DFT results

compound & system & theory & remark & result \\
\hline
vitreous La$_{2}$Si$_{2}$O$_{7}$ & one Ne atom, at one cell's bottleneck, in a ring of 3 La, 1 Si and 4 O atoms, centred 1.3 Å from the nearest atom of the undisturbed glass, closest contact Ne to O 2.42 Å & rev-vdW-DF2 on r2SCAN+rVV10 geometries & not checked against measurements; a learned potential made the glass; bonds of the glass change; a structure isn't fully relaxed & E$_{a}$ for diffusion (highest transition state on the easiest route through the glass vs. the most stable site) 1.64 eV \\
vitreous GeS$_{2}$ & one Ne atom & r2SCAN on r2SCAN+rVV10 geometries & not checked against measurements; a learned potential made the glass; in some cells the top is approximate, as no saddle converged, or a lower site may be missing, or the barrier is only a lower bound for its path & median diffusion barrier over 5 cells (highest point on the lowest-barrier path through the glass, relative to the lowest-energy site) 0.31 eV \\